Simulation summary

DFT-LDA predicts that C11b AlCr$_{2}$ (No. 139) (-1% uniaxial strain along [100]) has a volume of 12 Å^3/atom. r2SCAN meta-GGA predicts that AlAg$_{3}$ (No. 221) has a volume of 17 Å^3/atom.